Simulation summary

formula; system; functional; remark; result
the reaction CHCCCHO* → CCCHO* + CH* on Mo(110); -; optB88-vdW//rev-vdW-DF2; not checked against measurements; reaction energy with each species adsorbed separately -0.47 eV
amorphous Si3N4 network; reaction Si-N + NH3 → Si-NH2 + H-N of one molecule with one Si-N bond, at one 1.74 Å bond picked as typical, with the attacked Si bonded to 4 N, and the leaving N to 3 Si at angles of 118° and 124° to the bond; rev-vdW-DF2 on r2SCAN+rVV10 geometries; "the same calculation in r2SCAN+rVV10 missed its lab check on reaction energies; a learned potential made the glass; other bonds change too; the attacked bond doesn't fully break"; energy of reaction from the separated gas molecule and glass, negative when energetically favored 2.57 eV
H interstitial near the amorphous HfO2/amorphous InGaZn4O7 interface; 0.7 Å into the amorphous HfO2 from interface 2, bonded to 1 O at charge +1, bonded to 1 In + 1 Zn at charge -1, Fermi level at the VBM of amorphous InGaZn4O7, against H2 molecules; HSE06; "one site in one model; its depth differs with its charge; not checked against measurements"; E^f (q = -1) 3.45 eV
bond cleavage in isolated HfCl3(NCO)⁻ giving HfCl3 + NCO⁻; -; ωB97M-V//ωB97X-D3(BJ); not checked against measurements; fragmentation energy at 0 K 3.13 eV